When the (110) surface of ScZrRuIr in F-43m (9.1 Å film) is calculated with DFT-PBEsol, the specific surface energy is 2.2 J m⁻². We ran HISS on a (010)-oriented monoclinic NiRb4O4 surface in C2/m (12.7 Å thick film) and found that its calculated energy gap is 1.2 eV. When a neutral Pd-site vacancy (V_Pd) in tetragonal PdTl2Br4 in P4/mmm (relative to the pure elements, supercell of 28 atoms) is calculated with DFT-PBEsol, the formation enthalpy is 2.0 eV. When rhombohedral Tl2Pd3Se2 in R-3m is calculated with DFT-PBEsol, the elastic stiffness coefficient c33 is 96.94 GPa, the elastic stiffness coefficient c44 is 17.61 GPa, the Poisson's ratio (Voigt–Reuss–Hill average) is 0.366, the isotropic aggregate VP is 2.984 km/s, the polycrystalline transverse sound velocity is 1.373 km/s and the θD from elastic constants is 168.9 K. When a (110)-oriented tetragonal Mo2Ti surface in I4/mmm (4.4 Å thick film) is calculated with r2SCAN+SOC, the WF is 4.5 eV. We ran DFT-r2SCAN on In substituting for Ni in NiTl2OsO6 in Fm-3m (1 in 4) (remark: not the ground state) and found that its net spin magnetization integrated over the cell is 6.985 μ_B and its maximum atom-resolved spin moment is 1.754 μ_B. When the (11-20) surface of CsTlZn2Sb2 in P-3m1 (11.3 Å film) is calculated with DFT-HSE06, the specific surface energy is 0.3 J m⁻². We ran DFT (LDA) on tetragonal V2LaSi2C in P4/mmm and found that its DOS near EF (about ±0.4 eV) is 0.639 states/eV per atom. When Cd substituting for Zn (next to 3 Hf, 8 Ni and 3 Zn) in HfNi3Zn2 in P-3m1 (1 in 12) is calculated with DFT (LDA) (remark: doubtful: it includes the strain energy of another functional's geometry), the substitutional energy is 0.8 eV. When a (11-20)-oriented rhombohedral TlGdSe2 surface in R-3m (4.1 Å thick film) is calculated with DFT-HSE06 (remark: doubtful: it includes the strain energy of another functional's geometry), the specific surface energy is 0.4 J m⁻². We ran r2SCAN+rVV10 on a neutral O-site vacancy (V_O) (site 2 of 4) in orthorhombic CuLa3O6 in Cmc21 (relative to the pure elements, supercell of 40 atoms) (remark: doubtful: it includes the strain energy of another functional's geometry) and found that its formation enthalpy is 1.2 eV. When Mg2AgInSe4 in Cm is calculated with PET-OMAD-S (machine-learned potential), the incompressibility is 45 GPa. We ran DD-RSH-CAM on Li2O in Fm-3m and found that its calculated widest band gap in the vicinity of the Fermi level is 9.121 eV and its calculated E_gap (HOMO-LUMO) is 9.121 eV. When Li2O (Fm-3m) is measured, the band gap is 8.0 eV (single crystal). When Tl on the Al site (Tl_Al) in tetragonal Al2GaY in P4/mmm (1 out of 16) is calculated with DFT-r2SCAN, the substitutional energy is 0.5 eV. When Ir2In3 in P-3m1 is calculated with DFT-r2SCAN, the atomic volume is 19 Å^3/atom. We ran DFT-PBEsol on S on the O site (S_O) in cubic GaSc3O in Pm-3m (1 out of 7) and found that its substitutional energy is 4.0 eV.